First-principles data

amorphous As50Ge20Se30 | r2SCAN+rVV10 (remark: a learned potential made the glass) | mass density (ρ) 4.676 g/cc | Young's modulus of elasticity 27.7 GPa | CN_avg 2.91 | mean bond distance 2.455 Å | E<sub>form</sub> -0.0107 eV/atom
amorphous Ta58Zr42 oxide | r²SCAN (remark: a learned potential made the glass) | ε(0) 21.5
amorphous Al63Y24Hf13 oxide | r2SCAN with HSE06's shift (remark: a learned potential made the glass) | theoretical Tauc gap energy E<sub>T</sub> 5.85 eV | n at 633 nm 1.825
non-crystalline ZnAlGaMgO<sub>x</sub> (Zn:Al:Ga:Mg = 51:35:7:7) | r2SCAN+rVV10 (remark: a learned potential made the glass) | mass density (ρ) 4.324 g/cc | Young's modulus of elasticity 107 GPa | average cation coordination number 4.27 | mean bond distance 1.908 Å | E<sub>form</sub> -2.32 eV/atom
non-crystalline BMgAlO<sub>x</sub> (B:Mg:Al = 44:30:26) | r²SCAN (remark: a learned potential made the glass) | ε(0) 6.50
non-crystalline MgSiTiO<sub>x</sub> (Mg:Si:Ti = 54:37:9) | r²SCAN (remark: a learned potential made the glass) | E<sub>form</sub> -2.954 eV/atom
non-crystalline Al-Sc-Zr-O-N (cation ratio Al:Sc:Zr = 74:19:7, N/(N+O) = 0.38) | r²SCAN (remark: a learned potential made the glass) | ε(0) 12.9
non-crystalline Mg-Si-O-N (cation ratio Mg:Si = 50:50, N/(N+O) = 0.36) | r²SCAN (remark: a learned potential made the glass) | theoretical energy gap including band tails 3.18 eV
non-crystalline TaNbHfO<sub>x</sub> (Ta:Nb:Hf = 53:39:8) | r2SCAN with HSE06's shift (remark: a learned potential made the glass) | theoretical Tauc gap energy E<sub>T</sub> 4.42 eV | n at 633 nm 2.056
non-crystalline Hf-Sc-O-N (cation ratio Hf:Sc = 91:9, N/(N+O) = 0.5) | r²SCAN (remark: a learned potential made the glass) | ε(0) 24.0
a-Co–Hf–Fe–P (56 at.% Co, 18 at.% Hf, 12 at.% Fe and 14 at.% P) | r²SCAN (remark: a learned potential made the glass) | mass density (ρ) 9.939 g/cc | CN_avg 12.1 | mean bond distance 2.613 Å | E<sub>form</sub> -0.264 eV/atom
amorphous Sb22Ge14Te64 | r2SCAN with HSE06's shift (remark: a learned potential made the glass) | n at 1550 nm 4.895
non-crystalline SnGaHfO<sub>x</sub> (Sn:Ga:Hf = 50:41:9) | r2SCAN with HSE06's shift (remark: a learned potential made the glass) | n at 633 nm 2.027
non-crystalline In–As–Te–Se (14 at.% In, 5 at.% As, 9 at.% Te and 72 at.% Se) | r2SCAN+rVV10 (remark: a learned potential made the glass) | mass density (ρ) 4.947 g/cc | Young's modulus of elasticity 20.8 GPa | CN_avg 2.73 | mean bond distance 2.582 Å | E<sub>form</sub> -0.150 eV/atom
non-crystalline B-Al-Si-O-N (cation ratio B:Al:Si = 47:33:20, N/(N+O) = 0.45) | r2SCAN+rVV10 (remark: a learned potential made the glass) | mass density (ρ) 2.500 g/cc | Young's modulus of elasticity 119 GPa | average cation coordination number 3.58 | mean bond distance 1.639 Å | E<sub>form</sub> -1.96 eV/atom
non-crystalline zirconium barium titanium oxide (Ba/(Zr+Ba+Ti) = 0.17, Ti/(Zr+Ba+Ti) = 0.07) | r²SCAN (remark: a learned potential made the glass) | ε(0) 20.8
non-crystalline tantalum gallium lanthanum oxide (Ga/(Ta+Ga+La) = 0.13, La/(Ta+Ga+La) = 0.09) | r²SCAN (remark: a learned potential made the glass) | ε(0) 18.8
non-crystalline GaInZnSnO<sub>x</sub> (Ga:In:Zn:Sn = 50:20:18:12) | r²SCAN (remark: a learned potential made the glass) | ε(0) 14.2
non-crystalline Sn-Zn-In-O (cation ratio Sn:Zn:In = 56:23:21) | r²SCAN (remark: a learned potential made the glass) | ε(0) 14.7
amorphous Ge47Sb14Te31Se8 | r2SCAN with HSE06's shift (remark: a learned potential made the glass) | n at 1550 nm 4.855
non-crystalline HfBaZrO<sub>x</sub> (Hf:Ba:Zr = 46:32:22) | r2SCAN with HSE06's shift (remark: a learned potential made the glass) | theoretical Tauc gap energy E<sub>T</sub> 5.31 eV | n at 633 nm 1.982
non-crystalline (Hf<sub>0.59</sub>Zr<sub>0.41</sub>)O<sub>2</sub> | r²SCAN (remark: a learned potential made the glass) | ε(0) 20.5
non-crystalline hafnium silicon yttrium oxide (Si/(Hf+Si+Y) = 0.13, Y/(Hf+Si+Y) = 0.05) | r2SCAN+rVV10 (remark: a learned potential made the glass) | mass density (ρ) 8.315 g/cc | Young's modulus of elasticity 135 GPa | average cation coordination number 6.03 | mean bond distance 2.072 Å | E<sub>form</sub> -3.63 eV/atom
amorphous Zr90Al10 oxynitride with 25% N | r2SCAN+rVV10 (remark: a learned potential made the glass) | mass density (ρ) 5.392 g/cc | Young's modulus of elasticity 151 GPa | average cation coordination number 6.05 | mean bond distance 2.128 Å | E<sub>form</sub> -3.08 eV/atom
non-crystalline Si<sub>0.471</sub>C<sub>0.114</sub>N<sub>0.414</sub>:H (30 at.% H, density 2.342 g/cm³) | r²SCAN (remark: a learned potential made the glass) | ε(0) 6.52
non-crystalline Ge–Si–Sb–Te (20 at.% Ge, 20 at.% Si, 29 at.% Sb and 31 at.% Te) | r2SCAN+rVV10 (remark: a learned potential made the glass) | mass density (ρ) 5.150 g/cc | Young's modulus of elasticity 34.5 GPa | CN_avg 3.17 | mean bond distance 2.650 Å | E<sub>form</sub> 0.101 eV/atom
non-crystalline Si–N–O (85 at.% Si, 5 at.% N and 10 at.% O, density 2.353 g/cm³) | r2SCAN with HSE06's shift (remark: a learned potential made the glass; this method failed a lab check: refractive index) | n at 633 nm 3.973
non-crystalline InGeGaO<sub>x</sub> (In:Ge:Ga = 65:30:5) | r2SCAN+rVV10 (remark: a learned potential made the glass) | mass density (ρ) 6.088 g/cc | Young's modulus of elasticity 96.6 GPa | average cation coordination number 5.26 | mean bond distance 2.051 Å | E<sub>form</sub> -1.79 eV/atom
non-crystalline HfBaO<sub>x</sub> (Hf:Ba = 52:48) | r2SCAN with HSE06's shift (remark: a learned potential made the glass) | theoretical Tauc gap energy E<sub>T</sub> 5.06 eV | n at 633 nm 1.919
non-crystalline lanthanum aluminum oxide (Al/(La+Al) = 0.48) | r²SCAN (remark: a learned potential made the glass) | ε(0) 19.7
non-crystalline Si-Y-O-N (cation ratio Si:Y = 94:6, N/(N+O) = 0.94) | r²SCAN (remark: a learned potential made the glass) | ε(0) 8.95
non-crystalline Zr-Si-O-N (cation ratio Zr:Si = 69:31, N/(N+O) = 0.13) | r²SCAN (remark: a learned potential made the glass) | ε(0) 16.4